Computed values

MACE-MPA-0 (machine-learned potential) gives Ba1 O4 Pb2 Sr1 in Cmmm (remark: doubtful: the cell and its end members may not have kept one structure) an energy of mixing from Ba3SrO4 and Pb3SrO4 in the Cmmm structure of -21.72 meV/atom.